3C-SiC [F-43m], H on C's site, neutral, 1 unpaired electron, H relaxed off the site, 1e20 defects/cm³ | r²SCAN + T-matrix and Boltzmann transport (remark: this method missed its lab check; leaves out scattering by the defect's spin or reorientation; may not be converged in the phonon mesh) | reduction of the lattice thermal conductivity at 300 K: 63 % | added thermal resistivity at 300 K: 3.3 m K/kW